Calculated properties

PW91 gives the (110) surface plane of rock salt indium(II) selenide [Fm-3m] (d_slab = 8.4 Å) (remark: doubtful: it includes the strain energy of another functional's geometry) a surface formation energy of 0.2 J m⁻².